* C54 Al$_{2}$Ru, (010) slab, thickness t = 8.0 Å: LDA (remark: doubtful: it includes the strain energy of another functional's geometry) surface energy 2.66 J/m2
* trigonal SnAl$_{3}$IrY$_{3}$Ge in No. 143, neutral V$_{\mathrm{Al}}$, 27-atom host supercell, chemical potentials taken from the elemental phases: PBEsol formation energy 2.13 eV